Computed values

One triplet O2 molecule in amorphous Si28B6P4O75 (BPSG, 3 B : 2 P : 14 Si) (at one cell's bottleneck, in a ring of 9 Si, 2 B and 11 O atoms, centred 2.05 Å from the nearest atom of the undisturbed glass, closest contact O to B 2.48 Å) was studied in r²SCAN on r²SCAN+rVV10 geometries (remark: not checked against measurements; the glass is a bond-switching model; the search can miss sites where the gas takes an electron or reacts), where its permeation energy barrier ΔE_perm (top of the easiest pathway through the glass, with the free gas as zero) equals 0.95 eV and its diffusion activation energy E_D (maximum along the most favourable pathway through the glass, measured from the most stable site) equals 1.02 eV.

The reaction CH3S* + H* → MeSH at a full inhibitor layer of methanethiol (bound by MeSH + OH* → CH3S* + H2O; 3.3 per nm²) on amorphous HfO2 with 6.7×10¹⁴ OH/cm² (1.19 nm² periodic slab model) was studied in optB88-vdW//r²SCAN+rVV10 (remark: r2SCAN+rVV10 missed its lab check on layers' densities and losses; an unconfirmed saddle; one patch of a glass that a learned potential made), where its activation energy (E_act) equals 0.72 eV.

Within harmonic transition-state theory on RPBE//rev-vdW-DF2, the reaction CO2* → CO* + O* on Ru(0001) (remark: the reactant is unbound in this method, so this means little) is found to have a log10 of the forward rate constant in s⁻¹ at 200 °C of 11.7, a log10 of the forward rate constant in s⁻¹ at 300 °C of 12.0 and a log10 of the forward rate constant in s⁻¹ at 400 °C of 12.3.

Within scalar-relativistic Hartree-Fock, an isolated system of one neutral argon atom and one neutral tungsten atom (lowest-energy electronic solution found, classical scattering integral over the repulsive part of the pair potential, energy as E_CM) (remark: not checked against measurements) is found to have a momentum transfer cross-section σ_mt at a collision energy of 100 eV of 4.45 Å², a momentum transfer cross-section σ_mt at a collision energy of 300 eV of 2.67 Å², a momentum transfer cross-section σ_mt at a collision energy of 1000 eV of 1.41 Å² and a momentum transfer cross-section σ_mt at a collision energy of 3000 eV of 0.726 Å².

a Mn adatom on Cu(100) was studied in RPBE (remark: the same calculation in r2SCAN+rVV10 missed its lab check on metal adatoms), where its E_ad, free-atom reference (negative for exothermic adsorption) equals -2.152 eV.

Within r²SCAN+rVV10, the reaction [CO2]H* + RuO4 → [CO2]ORuO2(OH)* at a full inhibitor layer of HCOOH (bound by HCOOH + OH* → CHO2* + H2O; 4.1 per nm²), less one molecule per cell, on amorphous SiO2 with 4.1×10¹⁴ OH/cm² (1.45 nm² periodic slab model) (remark: one patch of a glass that a learned potential made; the reference layer relaxed to a lower form; the slab has a lower form) is found to have a reacting H-O distance at the transition state of 1.25 Å, a reacting C-O distance at the transition state of 2.10 Å and a reacting C-H distance at the transition state of 1.31 Å.

Within r²SCAN+rVV10, MoF6 adsorbed on amorphous MoO3, OH coverage 4.1 nm⁻² (native MoOx model) (1.46 nm² periodic slab model) (remark: not checked against measurements; one patch of a glass that a learned potential made) is found to have an adsorption energy for molecular (undissociated) adsorption, negative if favorable of -0.50 eV.

Within r²SCAN+rVV10//rev-vdW-DF2, the breakup of adsorbed Al(N(CH3)2)Br into surface-bound AlBr and N(CH3)2 fragments on the Al/Sc-terminated (111) face of Al3Sc (remark: the same calculation in rev-vdW-DF2 missed its lab check; no saddle was found on the path) is found to have an E_a along the proposed path (from the adsorbed reactant) of 0.73 eV.

Within ωB97M-V//r²SCAN+rVV10, SiF4 adsorbed on bare Si0.5Ge0.5(100), with buckled dimers (p(2×2)) (coverage 0.82 per nm², reacted: split into SiF3 (on Ge) and F (on Si), 1 Si-F bond opened) (remark: the same calculation in r2SCAN+rVV10 missed its lab check; one random arrangement of the alloy; other products may be lower) is found to have a reactive adsorption energy relative to the gas-phase molecule (negative = exothermic) of -1.62 eV.

Within rev-vdW-DF2, CH3F adsorbed on Mo/Si-terminated tetragonal MoSi2(110) (remark: this method missed its lab check on binding energies) is found to have an adsorption free energy in the harmonic approximation at 200 °C and 10 Pa of 0.65 eV, an adsorption free energy in the harmonic approximation at 300 °C and 10 Pa of 0.86 eV and an adsorption free energy in the harmonic approximation at 400 °C and 10 Pa of 1.07 eV.

Within a collision-limit estimate on CCSD(T)//PBE0-D3(BJ), the gas-phase reaction YCp2(OMe) → YCp2 + OMe (remark: not checked against measurements; the program warned about an electronic state) is found to have a log10 of the upper limit to the high-pressure-limit rate constant (s⁻¹) at 200 °C of -35.4, a log10 of the upper limit to the high-pressure-limit rate constant (s⁻¹) at 300 °C of -26.1 and a log10 of the upper limit to the high-pressure-limit rate constant (s⁻¹) at 400 °C of -19.5.

An O atom (bonded to 1 In, 1 Ga and 1 Zn; 2.98 Å from the defect) at an O vacancy holding two H (charge +2; as one H on metal and a hydroxyl; the missing O was bonded to 2 In, 1 Ga and 1 Zn; nearest metals Zn at 2.0 Å, Ga at 2.1 Å, In at 2.6 Å, In at 2.7 Å and Ga at 3.3 Å) in a-InGaZnO4 (low density, 4.75 g/cc) was studied in HSE06 on r²SCAN geometries (remark: such values missed their lab check; a learned potential made the glass; the sign means little, as η is near 1), where its ¹⁷O quadrupole coupling C_Q (eQV_zz/h) equals 5.06 MHz.